HfO2 (Pca21), W on Hf's site, charge +1, spin 1/2, about C1 symmetry, nucleus: Hf with 7 O at 2.02 to 2.24 Å, 3.39 Å from the atom with the most spin | PBEsol on HSE06 geometries (remark: hardly checked against measurements for such a metal; the electron may be partly the host's own; the isotropic part lacks core polarization) | isotropic hyperfine coupling constant of ¹⁷⁷Hf 16.0 MHz | dipolar ¹⁷⁷Hf hyperfine coupling constant T (A∥ = a_iso + 2T) 0.69 MHz
ordered Hf0.5Zr0.5O2 (Pc, #7), yttrium–vacancy defect pair (Y_Hf–V_O), polar orthorhombic phase, Hf and Zr in alternate (001) planes, charge 0, spin 1/2, on the O site with 2 Hf and 1 Zr at a mean 2.11 Å, about C1 symmetry, nucleus: Hf with 6 O at 2.02 to 2.22 Å, 3.6 Å from the atom with the most spin | r²SCAN on HSE06 geometries (remark: the isotropic part lacks core polarization) | isotropic hyperfine coupling constant of ¹⁷⁷Hf 54.3 MHz | dipolar ¹⁷⁷Hf hyperfine coupling constant T (A∥ = a_iso + 2T) 7.74 MHz
corundum (Al2O3), hafnium–hafnium defect pair (Hf_Al–Hf_Al), charge 0, spin 1, about Ci symmetry, nucleus: Hf with 6 O at 2.05 to 2.17 Å, part of the defect and with the most spin, mean of 2 alike | PBEsol on HSE06 geometries (remark: hardly checked against measurements for such a metal; the ground state is unsure; the orbital term is left out, and may be large; the isotropic part lacks core polarization) | isotropic hyperfine coupling constant of ¹⁷⁷Hf 21.7 MHz | dipolar ¹⁷⁷Hf hyperfine coupling constant T (A∥ = a_iso + 2T) 8.75 MHz
HfSiO4 (I41/amd), Si on Hf's site next to Si on Hf's site, charge +2, spin 1, about C1 symmetry, nucleus: Hf with 8 O at 2.08 to 2.33 Å, 4.01 Å from the atom with the most spin | HSE06 hybrid DFT (remark: the isotropic part lacks core polarization) | isotropic hyperfine coupling constant of ¹⁷⁷Hf -8.21 MHz | dipolar ¹⁷⁷Hf hyperfine coupling constant T (A∥ = a_iso + 2T) -0.25 MHz